First-principles data

Formula  System  Functional  Remark  Relative Gibbs energy of TS2 (hydrogen transfer, 25 °C, separated reactants as zero) [kJ mol⁻¹]  Relative Gibbs energy of the third transition state (hydrogen transfer, 25 °C, separated reactants = 0) [kJ mol⁻¹]
the aqueous cleavage of the Si-N bond of Si(OSiH3)(NH2)2-NHSiH3 (a cluster model of silicon oxynitride) by water  3 further explicit waters, in pure water, associative path  r2SCAN-D4/SMD//B3LYP-D4  this method missed its lab check; in ωB97M-V/SMD it lies below a neighboring minimum, so is no barrier from that side  20.5  18.5